Computed values

Q: What does HISS give for Ga on Hf's site near the interface of amorphous HfO2 on amorphous In3GaZn2O8 (5.8 Å into the amorphous HfO2 from interface 1, at a site bonded to 6 O) (remark: one site in one model; involves a charge at which the stack's own anions bond to each other; the same calculation in HSE06 missed its lab check)?
A: The transition level above valence band of amorphous In3GaZn2O8 (+1/-1) is 1.36 eV.

Q: What does TASK give for interstitial-type O defect near the boundary of non-crystalline Al<sub>2</sub>O<sub>3</sub> on non-crystalline In<sub>3</sub>GaZn<sub>2</sub>O<sub>8</sub> (2.5 Å into the amorphous In3GaZn2O8 from interface 2, bonded to 1 Ga + 2 In + 1 Zn at charge +1, bonded to 3 In + 1 Zn at charge -2) (remark: one site in one model; the same calculation in HSE06 missed its lab check)?
A: The transition level above valence band of amorphous In3GaZn2O8 (0/-2) is 1.03 eV.